r2SCAN on HSE06 geometries predicts that the Zn<sub>Al</sub>–V<sub>Al</sub> complex in alpha-Al<sub>2</sub>O<sub>3</sub> (charge -2, spin 1, about C1 symmetry, nucleus: Al with 6 O at 1.83 to 1.96 Å, 4.66 Å from the atom with the most spin) has an e²qQ/h of ²⁷Al of -2.43 MHz and an atomic spin population (Voronoi partitioning) of -0.004 electrons.
PBEsol on HSE06 geometries predicts that Co on Al's site in wurtzite AlN (P63mc) (charge -1, spin 3/2, about C3v symmetry, nucleus: Al with 4 N at 1.89 Å, 4.99 Å from the atom with the most spin) has an e²qQ/h of ²⁷Al of 0.47 MHz and an atomic spin population (Voronoi partitioning) of 0.002 electrons.